crystal	symmetry	method	mean distance from the As site to its 3 nearest neighbours [Å]
B6N5As	Cm	rev-vdW-DF2	2.038
As2OSiTi	No. 8	DFT-PBEsol	2.496